r2SCAN-D4/SMD//B3LYP-D4 run on aqueous cleavage of the Si-N bond of Si(NH2)2(OH)-NHSiH3 (a cluster model of silicon nitride) by acetic acid, 3 further explicit waters, etchant at 1 mol/L, associative path (remark: this method missed its lab check) finished: Gibbs energy of the seventh transition state relative to the separated reactants (Si-N breaks, 25 °C) = 8.5 kJ/mol, G_rel of the product complex (25 °C, reference: infinitely separated reactants) = -56.0 kJ/mol
r2SCAN-D4/SMD//B3LYP-D4 with no outer waters run on reaction [Sn(H2O)5]²⁺ + Cl⁻ ⇌ [SnCl(H2O)3]⁺ + 2 H2O in aqueous solution (remark: the same calculation in ωB97M-V/SMD missed its lab check; the method's mean absolute error on like measurements is 8.8 log units) finished: log10 of the association constant at 25 °C = 13.5
HSE06-D3(BJ)//r2SCAN+rVV10 with a ωB97M-V cluster correction run on Cl-terminated Ge(111), reaction SiH3(g) + Cl* → SiH3Cl(g) (abstraction by a radical) at a surface Ge atom, 1.25 nm² cell (remark: r2SCAN+rVV10 missed its lab check on barriers; its electronic state is in doubt) finished: Ea,rev (from adsorbed products) = 1.58 eV, effective energy barrier including the desorption step (largest climb from any state to any later state) = 0.37 eV
ωB97M-V//r2SCAN+rVV10 run on acetylacetone (enol) adsorbed on bare Si(100), with buckled dimers (p(2×2)), coverage 0.85 per nm², intact (remark: the same calculation in r2SCAN+rVV10 missed its lab check; at best metastable, as a reacted form is lower in r2SCAN+rVV10) finished: adsorption energy, defined as E(adsorbate/surface) − E(surface) − E(free adsorbate) = -2.89 eV
transition-state theory on rev-vdW-DF2//r2SCAN+rVV10 run on pristine NiAl(110), reaction Mo(CO)6 → Mo(CO)5* + CO*, 0.92 nm² cell, gas at 10 Pa (remark: this method missed its lab check on sticking probabilities) finished: Arrhenius parameter Ea for the rate constant from the adsorbed state at 250 °C = 0.02 eV, log k (base 10, k in s⁻¹) for the surface reaction from the adsorbed state at 250 °C = 12.6, base-10 logarithm of the reverse rate coefficient in s⁻¹ at 250 °C = 1.7, log10 of the forward rate per site in s⁻¹ at 250 °C, ignoring the reverse reaction = 1.8
LAK on r2SCAN geometries run on amorphous InGaZnO4 with a low mass density of 5.53 g cm⁻³, O atom (bonded to 1 In, 2 Ga and 1 Zn; 3.34 Å from the defect) at interstitial H (charge +1; as a hydroxyl; nearest metals Ga at 2.3 Å, Zn at 2.6 Å, Zn at 2.7 Å, Ga at 2.9 Å and In at 3.1 Å) (remark: such values missed their lab check; a learned potential made the glass) finished: C_Q(¹⁷O) = 2.77 MHz
DFT-HSE06 run on zinc blende SiC, H–H defect pair (H(i)–H(i)), in its lowest form at each charge (remark: not checked against measurements) finished: lowest principal value of the force dipole tensor at defect charge q = 0 (positive when it dilates the crystal) = 7.3 eV, middle principal value of the elastic dipole tensor Pij at q = 0 (positive = expands the crystal) = 8.5 eV, largest principal value of the elastic dipole tensor in charge state 0 (positive for lattice expansion) = 19.8 eV
ωB97M-V/SMD//B3LYP-D4 with no outer waters run on aqueous complexation reaction [In(H2O)6]³⁺ + C5H10NO2S⁻ = [In(C5H10NO2S)(H2O)4]²⁺ + 2 H2O, ligand, in any protonation state: L-methioninate (remark: this method missed its lab check; the method's mean absolute error on like measurements is 8.1 log units) finished: log10 of the association constant at 25 °C = 18.0, standard Gibbs free energy of reaction at 25 °C = -102.6 kJ/mol
DFT-HSE06 run on three-coordinated Si defect (2 × N, 1 × O neighbors) near the interface of Si(001) with Si2N2O, 3.4 Å into the amorphous Si2N2O from interface 2, total charge 0, reaction: Si• + NH3 → Si-NH2 + H (remark: one path at one site in one model; the bonds that change differ from those named; the released atom ends up bonded, not free; an end point may not be fully relaxed; not checked against measurements) finished: TS energy referenced to the separated reactants, neutral dangling bond and gas-phase NH3 = 1.87 eV
DFT-r2SCAN run on wurtzite AlN with Zr on 6.25% of the cation sites and compensating vacancies on 2.08% of the cation sites, (0001) film at 0% biaxial strain, one quasi-random Al44Zr3N48 cell (remark: the same calculation in r2SCAN+rVV10 missed its lab check) finished: ε∞ perpendicular to c = 4.43, ion-clamped dielectric constant parallel to c = 4.65
r2SCAN ΔSCF on r2SCAN+rVV10 geometries run on H/Ru(0001) (1 ML, fcc hollow), C atom (in C4H10AlO; bonded to 3 H and Al) of reacted AlMe2(OiPr) (split into C4H10AlO (on Ru) and CH4 (with H from the slab, with no bond to the surface)), coverage 0.99 per nm² (remark: its lab check passed, but had no case like this; other products may be lower) finished: C 1s core-level binding energy relative to EF (calibrated against one experimental peak) = 283.32 eV
rev-vdW-DF2 run on (0001) surface of β-Si3N4 bearing 6.0 NH2 and 6.0 NH per square nanometer, band of the symmetric N-H stretch of hydrogen-bonded NH2 bonded to Si (one mode per cell) at the reacting site after the step Mo(CO)6 → Mo(CO)5* + CO, 1.5 nm² cell (remark: such values missed their lab check in r2SCAN+rVV10; the product may have lower forms) finished: ν̃_harm = 3404 cm-1
B3LYP-D4/C-PCM run on aqueous cleavage of the Si-O bond of Si(OH)-O at a bridgehead of the cage Si(OSiH2O)3SiH (a cluster model of SiO2) by HF2⁻, 3 further explicit waters, etchant at 1 mol/L, associative path (remark: this method missed its lab check) finished: rise in G at 25 °C evaluated between the same two points as the ωB97M-V barrier = 55.6 kJ/mol
a collision-limit estimate on CCSD(T)//PBE0-D3(BJ) run on gas-phase reaction SbH2(OMe) → SbH2 + OMe (remark: not checked against measurements) finished: log10 of the upper-bound first-order rate constant (s⁻¹) in the high-pressure limit at 200 °C = -11.7, log10 of the upper-bound first-order rate constant (s⁻¹) in the high-pressure limit at 300 °C = -6.5, log10 of the upper-bound first-order rate constant (s⁻¹) in the high-pressure limit at 400 °C = -2.9
B2GP-PLYP-D3(BJ)//ωB97X-D3(BJ) run on gas-phase dissociative electron attachment e⁻ + RhCp(CO)(N2) → RhCp(N2)⁻ + CO (remark: not checked against measurements) finished: thermochemical threshold at 0 K = 1.17 eV
RPBE ΔSCF on r2SCAN+rVV10 geometries run on pristine cobalt (0001) substrate, surface Co atom (bonded to 9 Co, and to Cl of the adsorbate; 0.1 Å above the adsorbate-free surface's top heavy atom; one of 7 alike) beside the adsorbed product of the step MoOCl4 → MoOCl3* + Cl*, coverage 1.19 per nm² (remark: its lab check passed, but had no case like this; the product may have lower forms; about the mean of a spin-split line) finished: Co 2p3/2 binding energy shift relative to the substrate peak = -0.21 eV
PBE0-D3(BJ)//ωB97X-D3(BJ) run on the gas-phase dissociative ionization e⁻ + MgCl(SH) → MgCl⁺ + SH + 2 e⁻ (remark: not checked against measurements) finished: thermochemical threshold at 0 K = 11.24 eV
r2SCAN+rVV10 run on amorphous SiO2 after drying, with 1.4 free OH/nm² and exposed, strained Si centers, surface O atom (bonded to 2 Si, and to Hf of the adsorbate; 0.5 Å below the adsorbate-free surface's top heavy atom) beside intact adsorbed Hf(NEtMe)4, coverage 0.69 per nm² (remark: one small patch, and a learned potential made the glass; the surface is metastable, as it has a lower form; at best metastable, as a reacted form is lower) finished: shortest O-Si bond distance = 1.65 Å, distance from O to its farthest bonded Si neighbor = 1.91 Å, distance from surface O to the bonded Hf atom of the adsorbate = 2.28 Å
LAK on r2SCAN geometries run on amorphous multicomponent oxide with In, Ga and Zn cations in a mole ratio of 3:1:2, In atom (bonded to 6 O; 3.99 Å from the defect) at an O vacancy (charge +2; the missing O was bonded to 1 In, 2 Ga and 1 Zn; nearest metals Zn at 2.0 Å, In at 2.1 Å, Ga at 2.2 Å, Ga at 2.3 Å and In at 3.7 Å) (remark: such values missed their lab check, which had only other elements; a learned potential made the glass; includes a lasting rearrangement of the glass) finished: ¹¹⁵In quadrupolar coupling constant C_Q = -149 MHz
scalar-relativistic r2SCAN run on pair of neutral Zn atoms in vacuum, lowest electronic state found, spin-unrestricted finished: net unpaired electron count at an internuclear distance of 1.3 Å = 2, net unpaired electron count at an internuclear distance of 1.4 Å = 2, net unpaired electron count at an internuclear distance of 1.5 Å = 0.00, net unpaired electron count at an internuclear distance of 1.6 Å = 0.00, net unpaired electron count at an internuclear distance of 1.8 Å = 0.00, net unpaired electron count at an internuclear distance of 2 Å = 0.00
DFT-PBEsol run on layered hexagonal AlN (layers constrained to be planar) co-doped with 8.33% Mg on the cation sublattice and 8.33% O on the anion sublattice, stress-free, one quasi-random Al44Mg4N44O4 cell (remark: not checked against measurements) finished: a-axis lattice constant = 3.315 Å, c-axis lattice parameter = 4.159 Å
optB88-vdW//rev-vdW-DF2 run on dissociation of adsorbed CHC(C)O into adsorbed CC(C)O and H on Mo(321) (remark: not checked against measurements) finished: reaction energy E_rxn, non-interacting separate adsorbates = 0.04 eV
r2SCAN+rVV10 run on wurtzite Al0.75Sc0.25N with P on 4.17% of the anion sites, stress-free, one quasi-random Al36Sc12P2N46 cell (remark: this method missed its lab check) finished: k_t² = 12.4 %
PBE0-D3(BJ)//ωB97X-D3(BJ) run on the gas-phase dissociation RhCp(NMe3) → Rh(NMe3) + Cp (remark: not checked against measurements) finished: bond dissociation energy D_0 = 3.45 eV
DFT-r2SCAN run on a regular Al-O bond near the interface of orthorhombic Hf0.5Zr0.5O2(100) on amorphous Al2O3, 1.1 Å into the amorphous Al2O3 from interface 1, total charge 0, reaction: Al-O + H2 → Al-H + H-O (remark: one path at one site in one model; an end point may not be fully relaxed; only H's modes are counted; not checked against measurements) finished: ZPE correction to the forward barrier (H) = 0.017 eV, ΔZPE of the forward barrier for D = 0.012 eV, zero-point contribution to the barrier of the back reaction with hydrogen = -0.024 eV, ΔZPE of the reverse barrier with deuterium = -0.017 eV, ZPE correction to ΔE_rxn with ordinary hydrogen (protium) = 0.041 eV, ΔZPE of reaction for D = 0.029 eV
transition-state theory on r2SCAN+rVV10 run on a-Ta2O5 (4.7 OH/nm²), reaction [C5H7O2]* + Ru(tmm)(CO)3 → [C5H7O2]Ru(tmm)(CO)2* + CO (Ru(tmm)(CO)3 = tricarbonyl(trimethylenemethane)ruthenium) at a full inhibitor layer of acetylacetone (enol) (bound by Hacac + OH* → C5H7O2* + H2O; 3.1 per nm²), less one molecule per cell,, 1.27 nm² cell, gas at 10 Pa (remark: not checked against measurements; one patch of a glass that a learned potential made; the slab has a lower form; with estimated vibrations) finished: log10 of the net rate per site in s⁻¹ at 150 °C, for this reaction in the absence of competing ones = -11.8, log10 of the net rate per site in s⁻¹ at 250 °C, for this reaction in the absence of competing ones = -9.5, log10 of the net rate per site in s⁻¹ at 350 °C, for this reaction in the absence of competing ones = -7.9
CCSD(T)//ωB97X-D3(BJ) run on gas-phase dissociative electron attachment e⁻ + AcOEt → OAc + C2H5⁻, parent molecule: ethyl acetate (remark: not checked against measurements) finished: thermochemical threshold at 0 K = 4.04 eV
ωB97M-V/SMD//B3LYP-D4 with no outer waters run on aqueous conversion of [Sn(HPO4)(H2O)3] (distorted seesaw, singlet, ligand bound by 1 phosphoryl O, protonated at phosphoryl O) to [Sn(H2PO4)(OH)(H2O)2] (seesaw, singlet, ligand bound by 1 phosphoryl O, protonated at phosphoryl O ×2), balanced by liquid water; ligand, in any protonation state: phosphate (remark: not checked against measurements) finished: change in standard Gibbs free energy at 25 °C = -2.5 kJ/mol
scalar-relativistic r2SCAN run on an isolated pair of neutral Se and Ir atoms, lowest electronic state found, spin-unrestricted finished: ⟨S²⟩ at 1.4 Å = 0.76, ⟨S²⟩ at 1.5 Å = 0.76, ⟨S²⟩ at 1.6 Å = 0.76, ⟨S²⟩ at 1.8 Å = 0.77, ⟨S²⟩ at 2 Å = 3.78
transition-state theory on optB88-vdW//r2SCAN+rVV10 run on clean (111) surface of copper, bis(ethylcyclopentadienyl)ruthenium adsorbed on a full inhibitor layer of CF3COOH (bound by CF3COOH → C2O2F3* + ½ H2; 6.1 per nm²), less one molecule per cell,, 1.48 nm² cell (remark: not checked against measurements; the adsorbed precursor is ionized, so this holds only at about one per cell; with estimated vibrations) finished: Arrhenius E_des for intact molecular desorption at 250 °C = 1.28 eV, log10 k_des (k_des in s⁻¹) for desorption of the intact molecule at 150 °C = 2.9, log10 k_des (k_des in s⁻¹) for desorption of the intact molecule at 250 °C = 5.9, log10 k_des (k_des in s⁻¹) for desorption of the intact molecule at 350 °C = 7.9
ωB97M-V//PBE0-D3(BJ) run on the gas-phase reaction VO(OiPr)3 → V(O)H(OiPr)2 + Me2CO (remark: not checked against measurements) finished: heat of reaction at 298 K (ΔH, negative if exothermic) = 166.9 kJ/mol, Gibbs energy change on reaction at 298 K and 1 bar = 105 kJ/mol, Gibbs energy change on reaction at 500 K and 1 bar = 63 kJ/mol, Gibbs energy change on reaction at 700 K and 1 bar = 21 kJ/mol
PBE0-D3(BJ)//ωB97X-D3(BJ) run on the gas-phase dissociative ionization e⁻ + NiCl2(C2H4) → NiCl2 + C2H4⁺ + 2 e⁻ (remark: not checked against measurements) finished: thermochemical threshold at 0 K = 10.83 eV